formula; method; remark; valence band offset Ev(film) − Ev(substrate) [eV]; conduction band offset Ec(film) − Ec(substrate) [eV]
F-43m BP(110) on a F-43m ZnTe(110) substrate; r2SCAN+rVV10 with HSE06 band edges; -; 0.519; 0.435
I-42m Zr3GeO8(001) on P21 HfZrO4(001) [ferroelectric hafnia (100)]; r2SCAN+rVV10 with HSE06 band edges; -; -0.222; -0.226
Pmn21 Cu2HgSiSe4(110) on Fm-3m HoN(100); r2SCAN+rVV10 with HSE06 band edges; 4f levels left out; -0.393; -0.182
P21/c Ca3WO6(10-1) on an I-43m Li3NbO4(110) substrate; r2SCAN+rVV10 with HSE06 band edges; -; 0.591; -0.273
Fm-3m GeTe(100) on Fm-3m SrO(100); r2SCAN+rVV10 with HSE06 band edges; -; 2.61; -1.88
P41212 TeO2(100) on a P63mc MgTe(11-20) substrate, fit 3; r2SCAN+rVV10 with HSE06 band edges; -; -1.96; -0.949
P63/mmc MoSe2(0001) on a P42/mnm TiO2(110) substrate; r2SCAN+rVV10 with HSE06 band edges; -; 2.51; 0.538
Cmce Ba2PdF6(100) on an Amm2 BaTiO3(100) substrate; r2SCAN+rVV10 with HSE06 band edges; -; 0.354; 0.863